First-principles data

PH3 adsorption complex on OH-covered amorphous Ta2O5, with 4.7 OH groups/nm², molecularly adsorbed at 0.79 per nm² by HSE06-D3//r2SCAN+rVV10 (remark: not checked against measurements; one small patch, and a learned potential made the glass; the surface is metastable, as it has a lower form) -> ΔE_ads (negative means binding) -0.70 eV
reaction Al(N(CH3)2)2(hfac)* → Al(N(CH3)2)(hfac)* + N(CH3)2* on Al/Cu-terminated η2-CuAl(001) (axes b < c < a), hfac: hexafluoroacetylacetonate by rev-vdW-DF2 (remark: this method missed its lab check) -> activation energy from the adsorbed reactant 0.60 eV, saddle-point energy with respect to the gaseous reactant -3.18 eV
amorphous InGaZnO_x (In/Ga/Zn molar ratio 2/1/3), O atom (bonded to 2 In and 2 Zn; 2.90 Å from the defect) at two interstitial H from a split H2 (charge 0; as one H on metal and a hydroxyl; the metals nearest to either H are Zn at 1.7 Å, Zn at 1.8 Å, Zn at 2.2 Å, In at 2.6 Å and In at 2.8 Å) by LAK on r2SCAN geometries (remark: such values missed their lab check; a learned potential made the glass) -> nuclear quadrupole coupling constant C_Q of ¹⁷O 1.10 MHz
EtCp/Rh(100), surface cell area 1.16 nm² by rev-vdW-DF2 (remark: not checked against measurements) -> E_f per adsorbate at 0.9 nm⁻² (average, referenced to CH4(g) and H2(g)) 4.18 eV, E_f per adsorbate at 1.7 nm⁻² (average, referenced to CH4(g) and H2(g)) 4.22 eV, E_f per adsorbate at 2.6 nm⁻² (average, referenced to CH4(g) and H2(g)) 4.43 eV, E_f per adsorbate at 3.4 nm⁻² (average, referenced to CH4(g) and H2(g)) 4.83 eV
zinc-blende ZnS(110), with one H2S for each top Zn, a third of them split into SH and H, reaction S-H* + TiCl4 → S-TiCl3* + HCl (first ligand exchange), 1.22 nm² surface cell by RPBE//r2SCAN+rVV10 (remark: not checked against measurements; the reference surface relaxed to a lower form) -> reactant adsorption energy (negative if bound) 0.40 eV, reaction energy from separated reactants to separated products 0.68 eV, energy of the separated products relative to the separated reactants, at the best site found 0.55 eV, E(adsorbed products) − E(separated reactants), before desorption 0.79 eV, ΔE_des of the gaseous product -0.11 eV
the reaction Ru(MeCp)2* → Ru(MeCp)* + (MeCp)* on Ru(0001) precovered with 10.1 H per nm², 1.59 nm² cell by rev-vdW-DF2 (remark: this method missed its lab check on clean surfaces' barriers; the search may have missed a lower arrangement of the layer; DFT didn't follow the whole path) -> activation energy from the adsorbed reactant 1.44 eV, saddle-point energy with respect to the gaseous reactant 0.33 eV
N substituting for O near the SiO2/Al0.25Ga0.75N interfaces on both polar faces, 2.5 Å into amorphous SiO2 from interface 2 (N face, (000-1), of Al0.25Ga0.75N), site bonded to 2 Si by HSE (remark: one site in one model; this method missed its lab check) -> 14N isotropic hyperfine interaction at the main spin-bearing atom, charge state 0 35.0 MHz
hydroxylated bixbyite In2O3(111), OH_br density = 3.4 nm⁻² (br = bridging), reaction O-InCl2* + H2O → O-InCl(OH)* + HCl (co-reactant's ligand exchange; following O-H* + InCl3 → O-InCl2* + HCl; the grafted In is bonded to one O and one OH of the surface), 1.78 nm² surface cell by transition-state theory on ωB97M-V//r2SCAN+rVV10 (remark: r2SCAN+rVV10 missed its lab check on barriers; a higher saddle may lie on the way; the products lie above the transition state; the saddle may be that of another motion) -> log10[k(400 °C)/s⁻¹], starting from the adsorbed state 2.3